{"compound": "monoclinic PtGeSe4", "space_group": "C2/m", "method": "GW (G0W0@r2SCAN)", "theoretical band gap Eg [eV]": 1.12}
{"compound": "ScPdSn", "space_group": "P-62m", "method": "DFT-r2SCAN", "ε″ (interband, 3 eV)": 16, "ε″ (interband, 5 eV)": 8.5}
{"compound": "monoclinic Y6PTe3S2", "space_group": "C2/m", "method": "r2SCAN+rVV10", "average atomic basin volume of yttrium from Bader analysis [Å³]": 16.2, "average atomic basin volume of phosphorus from Bader analysis [Å³]": 31.0, "average atomic basin volume of tellurium from Bader analysis [Å³]": 38.9, "average atomic basin volume of sulfur from Bader analysis [Å³]": 28.0}
{"compound": "orthorhombic Rb2Hg3Se4", "space_group": "Ibam", "method": "r2SCAN+rVV10", "average atomic basin volume of rubidium from Bader analysis [Å³]": 28.5, "average atomic basin volume of mercury from Bader analysis [Å³]": 26.2, "average atomic basin volume of selenium from Bader analysis [Å³]": 34.2}